Simulation summary

[TASK] near-interface carbon interstitial in SiO₂/4H-SiC(11̄00), at a depth of 5.7 Å in amorphous SiO₂ from interface 1, first shell of 1 O + 1 Si for defect charge +2 and 1 O + 2 Si for -2 (remark: one site in one model; includes a wider rearrangement of the stack; the same calculation in HSE06 missed its lab check): thermodynamic transition level ε(+2/0) relative to the 4H-SiC valence band maximum = 0.28 eV, thermodynamic transition level ε(0/-1) relative to the 4H-SiC valence band maximum = 2.95 eV
[TASK] Si dangling bond (backed by three C) with N in place of the Si near the interface of Al2O3 on 4H-SiC(0001), 0.9 Å inside 4H-SiC from interface 1, Al₂O₃/4H-SiC on the (0001) Si face (remark: one site in one model; the same calculation in HSE06 missed its lab check): thermodynamic transition level ε(+1/0) relative to the 4H-SiC valence band maximum = 0.44 eV, thermodynamic transition level ε(0/-2) relative to the 4H-SiC valence band maximum = 2.55 eV